DFT results

A Be atom occupying an In lattice site (Be(In)) in φ-AgIn2 (I4/mcm, tetragonal) (1 in 16) was studied in r2SCAN, where its mean dopant-site bond length (CN = 15) equals 3.435 angstrom and its ΔV/V (per-atom volumes) equals -1.838 %.